Computed values

GW (G0W0@PBE) predicts that ordered Sn$_{0.5}$Si$_{0.5}$C (P-6m2, #187) has a calculated minimum direct band gap of 1.035 eV.
HSE06@PBE predicts that AgO4I (I-42m) has a calculated minimum direct band gap of 2.436 eV.
HSE06 gives B$_{2}$PN (P-4m2, #115) a calculated minimum direct band gap of 1.396 eV.
HSE06@PBE predicts that ordered Mg$_{0.75}$Zn$_{0.25}$Ge$_{0.5}$Si$_{0.5}$N$_{2}$ (P1, #1) has a calculated minimum direct band gap of 4.779 eV.
r2SCANh gives Ba2TiSnO6 (P4/mmm) (+1% biaxial strain in the (001) plane) a calculated minimum direct band gap of 3.243 eV.
HSE06@PBE gives CsTlCl$_{3}$ (Fm-3m, #225) a calculated minimum direct band gap of 2.345 eV.
PBE0 gives Cs2TiF6 (P-3m1) a calculated minimum direct band gap of 7.951 eV.
rev-vdW-DF2 predicts that ordered In$_{0.5}$Ga$_{0.5}$S$_{0.5}$Se$_{0.5}$ (R3m, #160) has a calculated minimum direct band gap of 0.481 eV.